DFT results

Q: What does r²SCAN give for Fe3Si in Fm-3m?
A: The optical absorption per unit volume of a small spherical particle in water between 400 and 700 nm is 14 μm²/μm³ and the optical absorption per unit volume of a small spherical particle in water between 700 and 1350 nm is 6.9 μm²/μm³.

Task: estimate the r²SCAN result for Sr2NiPt3Ga4 in P-4m2.
Answer: optical absorption per unit volume of a small spherical particle in water between 400 and 700 nm 26 μm²/μm³ and optical absorption per unit volume of a small spherical particle in water between 700 and 1350 nm 5.1 μm²/μm³

Task: estimate the r²SCAN result for Pd3Zn in P63/mmc.
Answer: optical absorption per unit volume of a small spherical particle in water between 400 and 700 nm 19 μm²/μm³ and optical absorption per unit volume of a small spherical particle in water between 700 and 1350 nm 4.7 μm²/μm³

Q: What does r²SCAN give for TaVFe2 in P4/mmm?
A: The optical absorption per unit volume of a small spherical particle in water between 400 and 700 nm is 12 μm²/μm³ and the optical absorption per unit volume of a small spherical particle in water between 700 and 1350 nm is 4.7 μm²/μm³.

Task: estimate the r²SCAN result for Sr3Cu9Si2 in Immm.
Answer: optical absorption per unit volume of a small spherical particle in water between 400 and 700 nm 27 μm²/μm³ and optical absorption per unit volume of a small spherical particle in water between 700 and 1350 nm 5.6 μm²/μm³

Task: estimate the r²SCAN result for Hf2MoRu5B2 in P4/mbm.
Answer: optical absorption per unit volume of a small spherical particle in water between 400 and 700 nm 7.3 μm²/μm³ and optical absorption per unit volume of a small spherical particle in water between 700 and 1350 nm 1.7 μm²/μm³

Q: What does r²SCAN give for Sr2Pd4BiSb3 in P-4m2?
A: The optical absorption per unit volume of a small spherical particle in water between 400 and 700 nm is 30 μm²/μm³ and the optical absorption per unit volume of a small spherical particle in water between 700 and 1350 nm is 5.9 μm²/μm³.

Task: estimate the r²SCAN result for Sr3Ag4Sn2 in C2/m.
Answer: optical absorption per unit volume of a small spherical particle in water between 400 and 700 nm 29 μm²/μm³ and optical absorption per unit volume of a small spherical particle in water between 700 and 1350 nm 6.9 μm²/μm³

Task: estimate the r²SCAN result for HfFe2Al5 in I4/mmm.
Answer: optical absorption per unit volume of a small spherical particle in water between 400 and 700 nm 13 μm²/μm³ and optical absorption per unit volume of a small spherical particle in water between 700 and 1350 nm 4.5 μm²/μm³

Q: What does r²SCAN give for La8Cu2Au in C2/m?
A: The optical absorption per unit volume of a small spherical particle in water between 400 and 700 nm is 19 μm²/μm³ and the optical absorption per unit volume of a small spherical particle in water between 700 and 1350 nm is 3.8 μm²/μm³.

Q: What does r²SCAN give for ordered Na0.5Li1.5Ge in Pnma?
A: The optical absorption per unit volume of a small spherical particle in water between 400 and 700 nm is 24 μm²/μm³ and the optical absorption per unit volume of a small spherical particle in water between 700 and 1350 nm is 8.0 μm²/μm³.

Task: estimate the r²SCAN result for Ca5InAl5 in P-6m2.
Answer: optical absorption per unit volume of a small spherical particle in water between 400 and 700 nm 19 μm²/μm³ and optical absorption per unit volume of a small spherical particle in water between 700 and 1350 nm 5.9 μm²/μm³